When a Pd₃Ag₄(010) slab (No. 71) (7.9 Å film) is calculated with r²SCAN, the electronic density of states near the Fermi level (within about 0.2 eV) is 0.382 states/eV per atom.
We ran PBEsol on a neutral Se antisite on the As site in Y₆SiAs₂Se₃ (No. 12) (36-atom cell) and found that its electronic density of states near the Fermi level (within about 0.4 eV) is 0.296 states/eV per atom.
When a neutral Mo antisite on the Ni site (next to 12 Ni) in MoNi₇ (No. 225) (32-atom cell) is calculated with optPBE-vdW (remark: doubtful), the M_tot per cell is 2.969 μB.
We ran EAM (force field) on a Fe₂Pd₃Ni(100) slab (No. 12) (3.9 Å film) and found that its E_surf is 1.9 J/m^2.
We ran LDA on a neutral Al vacancy (site 6 of 6) in InAl6Sb7 (R3m) (42-atom cell) (remark: doubtful: the moment doesn't fit the electron count, so bands are partly filled on this k-mesh) and found that its M_tot per cell is 0.785 μB and its max. atomic spin moment ms is 0.208 μB.
We ran r2SCAN+D3(BJ) on a Bi-for-S substitution (site 4 of 4) in Ta₂WVS₈ (No. 187) (1 in 24) (remark: doubtful) and found that its spin polarization ratio near the Fermi energy is -6.51 % and its M_tot per cell is 4.335 μB.
When a HfNb₂Si₂(100) slab (No. 127) (13.6 Å film) is calculated with vdW-DF-C09, the calculated bandgap energy is 0.0 eV.
When ordered Ta₀.₅Nb₁.₅C (No. 31) is calculated with r²SCAN, the length of lattice vector a is 3.087 Å, the lattice constant b is 10.95 Å and the lattice constant c is 4.966 Å.
When Ca₂LaYGa₄Si₄ (No. 12) is calculated with r2SCAN+SOC (remark: doubtful: it includes the strain energy of another functional's geometry), the ΔHf is -0.6 eV/atom.
We ran r²SCAN on a neutral C self-interstitial in Hf₂CN (No. 160) (28-atom cell) and found that its electronic density of states near the Fermi level (within about 0.4 eV) is 0.270 states/eV per atom.
We ran HSE12s on the (001) surface of Y2Ta2C3 (C2/m) (16.3 Å film) (remark: doubtful: it includes the strain energy of another functional's geometry) and found that its E_surf is 2.0 J/m^2.
When a Cu-for-Si substitution in HfNi₂Si₂ (No. 139) (1 in 10) is calculated with vdW-DF-cx, the electronic density of states near the Fermi level (within about 0.4 eV) is 0.607 states/eV per atom.